First-principles data

[RPBE//rev-vdW-DF2] AlH(CH3)Cl on Al/Ru-terminated RuAl(110) (remark: the same calculation in rev-vdW-DF2 missed its lab check on binding energies): ΔG_ads (harmonic approximation, 200 °C, 10 Pa) = -0.80 eV, ΔG_ads (harmonic approximation, 300 °C, 10 Pa) = -0.54 eV, ΔG_ads (harmonic approximation, 400 °C, 10 Pa) = -0.29 eV
[LAK on r2SCAN geometries] amorphous In-Ga oxide (In:Ga = 2:1), H atom (neighbours Ga at 1.57 Å (which has 3 O), In at 2.19 Å (5 O), In at 2.32 Å (5 O); nearest O at 2.40 and 2.58 Å) at an O vacancy holding one H (charge +1; as H on metal; the missing O was bonded to 2 In and 2 Ga; nearest metals In at 1.9 Å, Ga at 2.0 Å, In at 2.1 Å, Ga at 2.9 Å and Ga at 3.6 Å) (remark: such values missed their lab check, which had only other elements; a learned potential made the glass; includes a lasting rearrangement of the glass): ²H C_Q = 0.076 MHz, quadrupole asymmetry parameter η = 0.32
[LDA] m-phase (P21/c) HfO2 containing 6.25 at.% La on a cation basis and compensating V_O on 1.56% of the O sites, with La successively filling adjacent cation planes parallel to (001) of the polar phase, σ = 0, Hf30La2O63 supercell (remark: not checked against measurements): orientationally averaged ε_∞ = 4.98
[rev-vdW-DF2] reaction Cu(dmap)2* → Cu(dmap)* + dmap* on Al/Cu-terminated θ-CuAl2(101), dmap: 1-dimethylamino-2-propoxide (remark: it probably has a faster way to split): Cu-N bond length in the transition state (breaking bond) = 2.89 Å, rigid-slab imaginary frequency at the first-order saddle point, given as a positive number = 37 cm^-1, total net Bader charge of the adsorbed species in the TS geometry = -1.42 e, zero-point energy contribution to the forward activation barrier = -0.01 eV
[rev-vdW-DF2//r2SCAN+rVV10] amorphous Si3N4 terminated with 4.3 F atoms and 4.3 NH groups per nm², etch step (*N)SiF3 + CH3F(g) → *N(CH3) + SiF4(g) (CH3F breaking the last Si-N back bond; once the site has reacted with 2 HF), reacting Si initially has nearest neighbors F at 1.57, 1.58 and 1.58 Å and N at 1.67 Å and loses its bond to the one at 1.67 Å, 1.16 nm² cell (remark: not checked against measurements; one patch of a glass that a learned potential made; one site of one small amorphous model; the surface is metastable, as it has a lower form): reactant adsorption energy (negative if bound) = -0.41 eV
[PBEsol on HSE06 geometries] sinoite (Si2N2O), cobalt replacing silicon (Co_Si), charge -1, spin 2, about C1 symmetry, nucleus: Si with 1 O at 1.63 Å and 3 N at 1.68 to 1.73 Å, 3.01 Å from the atom with the most spin (remark: the isotropic part lacks core polarization): ²⁹Si a_iso = 2.17 MHz, silicon-29 dipolar hyperfine coupling constant (A∥ − A_iso)/2 = -0.31 MHz
[LDA] bilayer of WSiGeN4 (N-Ge-N-W-N-Si-N from the bottom) on WSiGeN4 (N-Si-N-W-N-Ge-N from the bottom) sliding from AbBcBbA BcCaCcB to AbBcBbA CaAbAaC stacking, stacking written from the bottom layer up, anion sites capitalized (remark: not checked against measurements; the LDA lacks long-range dispersion): energy per unit area required to separate the layers = 10.08 meV Å⁻²
[r2SCAN + T-matrix and Boltzmann transport] InAs, lead replacing indium (Pb_In), defects of charge +1 at 1 × 10²⁰ cm⁻³, no scattering by free electrons or holes (remark: this method missed its lab check on dopants that give free carriers; the defect's scattering is probably a little low; the host's gap nearly or wholly closes in this functional): κ_ph at 300 K for a 20 nm phonon-boundary scattering length = 2.91 W m⁻¹ K⁻¹, κ_ph at 300 K for a 100 nm phonon-boundary scattering length = 5.96 W m⁻¹ K⁻¹, κ_ph at 300 K for a 1000 nm phonon-boundary scattering length = 11.3 W m⁻¹ K⁻¹
[RPBE//rev-vdW-DF2] Si3H8 adsorbed on Si-terminated Mo3Si(110) precovered with 8.9 Cl per nm², 1.35 nm² cell (remark: the same calculation in rev-vdW-DF2 missed its lab check on clean surfaces; it may split as it lands; it binds differently on the clean surface): change in adsorbate binding energy from the clean surface (positive = weakened, negative = strengthened) = 1.12 eV
[ωB97M(2) with measured sublimation enthalpies and rev-vdW-DF2's formation energy of the solid] reaction Ti(CH3)2Cp2(g) + Si2H6(g) → TiSi2(s) + 2 CpH(g) + 1/2 C2H4(g) + 2 H2(g) + CH4(g) (remark: the same calculation in ωB97M-V missed its lab check): ΔH_rxn(298 K) = -0.55 eV
[HSE06-D3(BJ)//r2SCAN+rVV10] bare MgO(100), etch step CCl4(g) → CCl3 (on 2 Mg) + Cl (on 2 Mg), where the CCl3 is held only through its Cl, with no bond from its C to the surface (CCl4 breaking its C-Cl bond), 1.41 nm² cell (remark: a far lower form of the product probably exists): calculated E_g of the thin slab with adsorbed products, surface states included = 2.11 eV
[binary-encounter-Bethe (BEB) theory on G0W0 levels//ωB97X-D3(BJ)] gaseous SnMe3(NSi2H6), name: (disilylamido)trimethyltin (remark: not checked against measurements): total electron-impact ionization cross section at 10 eV = 0.103 Å², total electron-impact ionization cross section at 12 eV = 0.891 Å², total electron-impact ionization cross section at 15 eV = 3.81 Å², total electron-impact ionization cross section at 20 eV = 10.1 Å², total electron-impact ionization cross section at 30 eV = 18.3 Å², total electron-impact ionization cross section at 50 eV = 24.1 Å²